First-principles data

| formula | space group | case | method | remark | result |
|---|---|---|---|---|---|
| orthorhombic Li3AlSiO5 | Pna21 | at 600 K | r²SCAN | - | lattice thermal conductivity along the a axis 6.3 W m-1 K-1; lattice thermal conductivity κl in the b direction 5.5 W m-1 K-1; κL,c 8.3 W m-1 K-1 |
| monoclinic Fe6Ge5 | C2/m | at 600 K | r²SCAN | metallic, and in good metals electrons carry most of the heat; the lattice part leaves out scattering by electrons, so may be too high | κL along a in a single 100 nm grain 1.8 W m-1 K-1; b-axis lattice thermal conductivity of a single 100 nm grain 1.6 W m-1 K-1; lattice contribution to the thermal conductivity along c within one grain of size 100 nm 1.3 W m-1 K-1 |